Computed values

r2SCAN predicts that polar orthorhombic (Pca21) ZrO2 with Sc on 3.12% of the cation sites and Ta on 3.12% of the cation sites (stress-free, one quasi-random Zr30ScTaO64 cell, uniform polarization reversal with the polar and spacer layers swapping roles) (remark: the same calculation in r2SCAN+rVV10 missed its lab check; another path to the same state is lower; real films switch at far lower fields) has an intrinsic coercive field from the path's steepest slope (forward) of 12.2 MV/cm and an intrinsic coercive field from the path's steepest slope (backward) of 12.1 MV/cm.